Calculated properties

| Formula | Symmetry | System | Method | Remark | Mean electron effective mass [m_e] | expt. |
|---|---|---|---|---|---|---|
| ScPb2NbO6 | Amm2 | - | MS2 | doubtful | 0.35 | - |
| LiAgGa2S4 | I-42m | +2.4% biaxial strain in the (001) plane | PBEsol | doubtful: the differences between the cells may be largely numerical noise or rounding | 0.22 | - |
| Pb6SSe2Te3 | C2/m | - | PBEsol | doubtful | 0.12 | - |
| Sr3Hf2TiO9 | P4/mmm | - | SCAN | - | 0.73 | - |
| Cu2InScO4 | P2/m | on the lattice of Cu2InAlO4 | PBE+U | - | 0.58 | - |
| SnPt2S6 | P-31m | +2% (0001) biaxial strain, out-of-plane dimension fixed | LDA | - | 0.69 | - |
| ZrNBr | Pmmn | - | rVV10 | doubtful | 0.50 | - |
| α-TeVO4 | P2_1/c | uniaxial [100] strain of +1.5% | PBE | doubtful | 2.46 | - |
| CuHFCl | R3m | +2% (0001) biaxial strain, out-of-plane dimension fixed | PBE+D3(BJ) | - | 0.36 | - |
| copper diphosphide (CuP2) | P2_1/c | uniaxial [010] strain of +2.4% | PBEsol | - | 0.73 | - |
| WMoS4 | P-6m2 | +1.2% biaxial strain in the (0001) plane | GFN1-xTB (tight binding) | doubtful: it relaxed to a cell whose proportions differ from the given one's by over 8% | 0.81 | - |
| lithium niobate (LiNbO3) | C2/m | -2.25% (010) biaxial strain, out-of-plane dimension fixed | PBE | - | 1.44 | - |
| In2AlP2As | Imm2 | - | mBJ | - | 0.14 | - |
| Mo3WS8 | Imm2 | - | LDA | doubtful | 0.54 | - |
| cubic BaZrO3 | Pm-3m | -2.4% uniaxial strain along [110], other dimensions held | PBEsol | - | 0.46 | - |
| moganite (silica) | C2/c | uniaxial [001] strain of +1% | mBJ | - | 0.57 | SiO2 (amorphous): electron mass 0.5 m_e (film, tunnelling effective mass, thermally grown thin oxide, Fowler-Nordheim tunnelling) |
| ScGaGeSiO7 | P1 | (001) plane strained biaxially by -2% | optB88-vdW | - | 0.48 | - |
| TiWO5 | I4mm | - | r2SCAN+D3(BJ) | doubtful | 0.41 | - |
| ordered W0.2Mo0.8S2 | Cm | - | GFN1-xTB (tight binding) | doubtful | 0.80 | - |
| cubic cesium lead bromide | Pm-3m | - | r2SCAN | - | 0.23 | - |
| Si3Ge3N8 | Pm | +1% biaxial strain in the (001) plane | PBE | - | 0.36 | - |
| WMoS2Se2 | P-6m2 | - | PBE | - | 0.50 | - |
| ordered W0.75Mo0.25O3 | I4mm | +2.4% (001) biaxial strain, out-of-plane dimension fixed | PW91 | doubtful: the gap is so narrow that the bands may be inverted | 0.22 | - |
| Ga2PAs | Cm | - | r2SCAN | - | 0.11 | - |